When a Ga atom (bonded to 4 O; 3.03 Å from the defect) at interstitial H (charge +1; as a hydroxyl; nearest metals In at 2.6 Å, In at 2.7 Å, Ga at 3.0 Å, Ga at 3.1 Å and Zn at 3.1 Å) in low-density amorphous structure of InGaZnO₄ at 5.24 grams per cubic centimetre is calculated with HSE06 on r2SCAN geometries (remark: such values missed their lab check; a learned potential made the glass), the ⁷¹Ga quadrupole coupling C_Q (eQV_zz/h) is -16.1 MHz.